First-principles data

Formula  Case  Functional  Remark  Result
Pca2_1 HfO<sub>2</sub>(001) ferroelectric capacitor with Si-terminated NiSi<sub>2</sub>(001) electrodes under short-circuit boundary conditions  idealized single-domain stack with sharp interfaces, film of 8 cation planes, its in-plane lattice imposed on NiSi<sub>2</sub> (CaF2 prototype), polarization taken as the change from cubic fluorite  RPBE on r²SCAN+rVV10 geometries  the same calculation in r2SCAN+rVV10 missed its lab check; the electrode is strained by up to 6.7%; an electrode reconstructed; includes any change in the interface's bonding  ΔΦ<sub>B</sub> for electrons (P away from electrode − P toward electrode) 0.12 eV
(001)-oriented polar orthorhombic Hf<sub>0.5</sub>Zr<sub>0.5</sub>O<sub>2</sub> (space group Pca2_1) between short-circuited (110)-oriented tungsten electrodes  8 cation planes thick, ordered alloy, bcc W strained to fit the film, abrupt single-domain model, polarization counted from cubic fluorite, with 1/6 O added for each outermost cation at its top interface, at the bottom electrode  RPBE on r²SCAN+rVV10 geometries  the same calculation in r2SCAN+rVV10 missed its lab check; includes any change in the interface's bonding  ΔΦ<sub>B</sub> for electrons (P away from electrode − P toward electrode) -0.43 eV
Mo(110)/w-Al<sub>0.67</sub>Sc<sub>0.33</sub>N(0001)/Mo(110) capacitor in short circuit  8 cation planes thick, ordered alloy with zigzag chains of the rarer cation, bcc Mo strained to fit the film, abrupt single-domain model, with Ta in place of the metal of the electrode's first plane at its top interface, at the top electrode  PBEsol with a finer k-mesh on r²SCAN+rVV10 geometries  the same calculation in r2SCAN+rVV10 missed its lab check; includes any change in the interface's bonding  ΔΦ<sub>B</sub> for electrons (P away from electrode − P toward electrode) -0.63 eV
(001)-oriented polar orthorhombic ZrO<sub>2</sub> (space group Pca2_1) between short-circuited (110)-oriented tungsten electrodes  8 cation planes thick, bcc W strained to fit the film, abrupt single-domain model, polarization counted from cubic fluorite, with 1/2 O removed and 1/2 N added for each outermost cation at its top interface, at the top electrode  r²SCAN+rVV10  this method missed its lab check; includes any change in the interface's bonding  ΔΦ<sub>B</sub> for electrons (P away from electrode − P toward electrode) 0.12 eV; effective screening length 0.009 angstrom
Pca2_1 Hf<sub>0.5</sub>Zr<sub>0.5</sub>O<sub>2</sub>(111) ferroelectric capacitor with Pt(111) electrodes under short-circuit boundary conditions  8-cation-plane slab with ordered cations, fcc Pt epitaxially strained to the slab, atomically abrupt contacts, no domain walls, zero of polarization at cubic fluorite  r²SCAN+rVV10  this method missed its lab check; an electrode reconstructed; includes any change in the interface's bonding  ΔΦ<sub>B</sub> for electrons (P away from electrode − P toward electrode) 0.03 eV; effective screening length 0.004 angstrom
Pca2_1 ZrO<sub>2</sub>(001) ferroelectric capacitor with Si-terminated NiSi<sub>2</sub>(001) electrodes under short-circuit boundary conditions  idealized single-domain stack with sharp interfaces, film of 8 cation planes, its in-plane lattice imposed on NiSi<sub>2</sub> (CaF2 prototype), polarization taken as the change from cubic fluorite  RPBE on r²SCAN+rVV10 geometries  the same calculation in r2SCAN+rVV10 missed its lab check; the electrode is strained by up to 5.8%; an electrode reconstructed; includes any change in the interface's bonding  ΔΦ<sub>B</sub> for electrons (P away from electrode − P toward electrode) 0.01 eV
(001)-oriented polar orthorhombic Hf<sub>0.5</sub>Zr<sub>0.5</sub>O<sub>2</sub> (space group Pca2_1) between short-circuited (110)-oriented molybdenum electrodes  8 cation planes thick, ordered alloy, bcc Mo strained to fit the film, abrupt single-domain model, polarization counted from cubic fluorite, with 1/2 N added for each outermost cation at its top interface, at the bottom electrode  PBEsol with a finer k-mesh on r²SCAN+rVV10 geometries  the same calculation in r2SCAN+rVV10 missed its lab check; includes any change in the interface's bonding  ΔΦ<sub>B</sub> for electrons (P away from electrode − P toward electrode) -0.03 eV
(111)-oriented polar orthorhombic Hf<sub>0.5</sub>Zr<sub>0.5</sub>O<sub>2</sub> (space group Pca2_1) between short-circuited (0001)-oriented ruthenium electrodes  6 cation planes thick, ordered alloy, hcp Ru strained to fit the film, abrupt single-domain model, polarization counted from cubic fluorite, with Nb in place of the metal of the electrode's first plane at its top interface, at the bottom electrode  TASK on r²SCAN+rVV10 geometries  the same calculation in r2SCAN+rVV10 missed its lab check; includes any change in the interface's bonding  ΔΦ<sub>B</sub> for electrons (P away from electrode − P toward electrode) -0.26 eV